Calculated properties

Formula & Symmetry & Method & Remark & Energy of mixing from Cs2NaInCl6 and Cs2NaInBr6 in the Fm-3m structure [meV/atom] \\
\hline
InNaCs2Br2Cl4 & I4/mmm, #139 & r²SCAN & doubtful: the cell and its end members may not have kept one structure & 5.708 \\
InNaCs2Br3Cl3 & Fmm2, #42 & r2SCAN+D3(BJ) & doubtful: the cell and its end members may not have kept one structure & 5.259 \\